DFT results

tetragonal SnCuPd2 (I4/mmm), under biaxial strain of -3% in the (010) plane / MACE-MPA-0 (machine-learned potential) / strain energy Es: 14.42 meV per atom / average in-plane stress (tensile positive): -4.513 GPa
ε-Bi2O3 (Pccn), (100) plane strained biaxially by +3%, remaining dimensions unchanged / r2SCAN / strain energy Es: 10.14 meV per atom / average in-plane stress (tensile positive): 2.760 GPa